crystal	symmetry	functional	remark	result
gallium phosphide (110)/cadmium diphosphide (110) interface, coincidence cell 3	-	r²SCAN+rVV10	-	work per unit area to separate the interface into two free surfaces 1.06 J m⁻²; shortest nearest-neighbour distance across the interface 2.22 Å; dipole potential step across the interface 1.05 eV
BaPdS<sub>2</sub>(110) covered by tungsten diselenide (0001), coincidence cell 2	-	r²SCAN+rVV10 with HSE06 band edges	-	ΔE<sub>v</sub> (WSe<sub>2</sub> relative to BaPdS<sub>2</sub>) -0.333 eV; ΔE<sub>c</sub> (WSe<sub>2</sub> relative to BaPdS<sub>2</sub>) -0.120 eV
hexagonal boron nitride (0001) covered by Y<sub>6</sub>WO<sub>12</sub>(10-11)	-	r²SCAN+rVV10 with HSE06 band edges	-	ΔE<sub>v</sub> (Y<sub>6</sub>WO<sub>12</sub> relative to BN) -0.237 eV; ΔE<sub>c</sub> (Y<sub>6</sub>WO<sub>12</sub> relative to BN) -1.34 eV
tetragonal Ca<sub>3</sub>MgHf<sub>2</sub>Zr<sub>2</sub>O<sub>12</sub>	P4<sub>2</sub>/n	DFT-r2SCAN	-	calculated smallest direct band-gap energy E<sub>g</sub>,dir 4.78 eV
F-43m ZnSe(110) on Pnma LaGaO3(100)	-	r²SCAN+rVV10 with HSE06 band edges	-	ΔE<sub>v</sub> (ZnSe relative to LaGaO<sub>3</sub>) 2.71 eV; ΔE<sub>c</sub> (ZnSe relative to LaGaO<sub>3</sub>) -0.453 eV
P-6m2 WN(0001) on Pnma BiF3(100)	-	r²SCAN+rVV10	this method failed a lab check: work of separation	work per unit area to separate the interface into two free surfaces 2.20 J m⁻²
Ga<sub>2</sub>AsP(001) [zincblende (100)] covered by indium sulfide (001)	-	r²SCAN+rVV10 with HSE06 band edges	-	ΔE<sub>v</sub> (In<sub>2</sub>S<sub>3</sub> relative to Ga<sub>2</sub>AsP) -0.589 eV; ΔE<sub>c</sub> (In<sub>2</sub>S<sub>3</sub> relative to Ga<sub>2</sub>AsP) -0.418 eV
Hf<sub>2</sub>Ge(112)/LaCd(111) interface	-	r²SCAN+rVV10	-	work per unit area to separate the interface into two free surfaces 2.89 J m⁻²; shortest nearest-neighbour distance across the interface 2.75 Å; contact potential V<sub>c</sub> 1.32 eV